{"compound": "tetragonal FeNi5P", "space_group": "P4/mmm", "system": "Mn_Fe, 1 in every 4 substituted", "method": "r2SCAN+rVV10", "electronic DOS in a window of about ±0.4 eV centered on the Fermi energy [states/eV per atom]": 0.488, "degree of spin polarisation around E_F [%]": -17.70, "M_tot per cell [Bohr magnetons]": 19.88, "maximum site-projected spin moment [Bohr magnetons]": 3.872}
{"compound": "trigonal AlAsIn2Sb2", "space_group": "P3m1", "system": "neutral v_Sb (site 3 of 4), 36-atom cell, chemical potentials of the pure elements", "method": "GGA-PBEsol", "remark": "doubtful", "energy of formation [eV]": 2.71}
{"compound": "monoclinic As3P2SbScY5", "space_group": "Cm", "method": "HSE", "E_f [eV per atom]": -1.68}
{"compound": "Cl6Mg2Mn", "system": "S_Cl (next to 1 Mg and 2 Mn) in a sheet, 1 in every 18 substituted", "method": "TASK", "M_tot per cell [Bohr magnetons]": 14, "maximum site-projected spin moment [Bohr magnetons]": 4.621}
{"compound": "tetragonal GePt2SrZn", "space_group": "I-4m2", "method": "GGA-PBEsol", "elastic stiffness constant C33 [GPa]": 131.6, "elastic stiffness constant C44 [GPa]": 31.52, "VRH Poisson's ratio": 0.420, "longitudinal wave velocity of the polycrystalline aggregate [km/s]": 3.529, "shear sound speed (polycrystalline) [km/s]": 1.310, "θ_D^el [K]": 164.3}
{"compound": "monoclinic Mo2S8TaW", "space_group": "Pm", "system": "neutral v_Mo (site 1 of 2), 24-atom cell, chemical potentials of the pure elements", "method": "r2SCAN+SOC", "remark": "doubtful: it includes the strain energy of another functional's geometry", "energy of formation [eV]": 6.44}
{"compound": "cubic AlSb", "space_group": "F-43m", "system": "Cl_Sb, 1 in every 16 substituted", "method": "HSE", "substitutional energy [eV]": 2.03}
{"compound": "tetragonal Co3MoTi4", "space_group": "P4/mmm", "system": "Zr_Ti (next to 4 Co, 4 Mo and 6 Ti), 1 in every 16 substituted", "method": "r²SCAN", "electronic DOS in a window of about ±0.4 eV centered on the Fermi energy [states/eV per atom]": 0.955}
{"compound": "monoclinic Co5NbRu4Ta2", "space_group": "Pm", "system": "neutral v_Co (next to 4 Co, 2 Nb, 4 Ru and 2 Ta), 24-atom cell, chemical potentials of the pure elements", "method": "HSE", "remark": "doubtful: it includes the strain energy of another functional's geometry", "energy of formation [eV]": 1.72}
{"compound": "monoclinic MoN6Sc5 (0 1 0)", "space_group": "C2/m", "system": "film 14.0 angstroms in thickness", "method": "GGA-PBEsol", "electronic DOS in a window of about ±0.2 eV centered on the Fermi energy [states/eV per atom]": 0.435}
{"compound": "tetragonal CdNa2Se4Si", "space_group": "I-42m", "method": "PET-OMAD-S (machine-learned potential)", "E_f [eV per atom]": -0.77}
{"compound": "monoclinic Sc2Te (1 0 0)", "space_group": "C2/m", "system": "film 15.0 angstroms in thickness", "method": "r²SCAN", "remark": "doubtful: it includes the strain energy of another functional's geometry", "surface formation energy [J m⁻²]": 0.61}